First-principles data

Task: estimate the r2SCAN result for triclinic Ag2 Hg1 S2 Se2 Sn1 (space group No. 1) (P1 ordering, 67% unlike pairs).
Answer: formation enthalpy -0.27 eV per atom

Task: estimate the TASK result for trigonal Cd3 Hg2 Te6 Zn1 (space group No. 156).
Answer: hole effective mass (harmonic mean over directions) 0.221 m₀

Task: estimate the PET-OMat-S+D3(BJ) (machine-learned potential) result for LaZnGeI (space group R-3m).
Answer: average volume per atom 28.5 A^3/atom

Task: estimate the MVS result for orthorhombic Ag3 Al6 Au5 (space group No. 38) (at 5 GPa).
Answer: calculated E<sub>gap</sub> 0.00 eV

Q: What does r2SCAN give for monoclinic Ag3 Ba3 Ca1 Pd3 Sr2 (space group No. 5) (-2% isotropic strain within the (100) plane)?
A: The cell parameter a is 10.55 angstrom, the b-axis length is 11.52 angstrom, the c lattice constant is 6.326 angstrom, the mass density is 5.901 g/cm3, the mean NN distance is 3.020 angstrom and the minimum first-shell distance around Ca is 3.117 angstrom.

Q: What does PBEsol give for CuFeS2 (space group I-4)?
A: The magnetization M is 0.00 μ_B/atom.

Q: What does PBEsol give for hexagonal Co5 Ni1 Rh4 (space group No. 187)?
A: The formation enthalpy is 0.08 eV per atom.

Q: What does MACE-MPA-0 (machine-learned potential) give for SrPtGa6 (space group P4/mmm)?
A: The average volume per atom is 20.3 A^3/atom.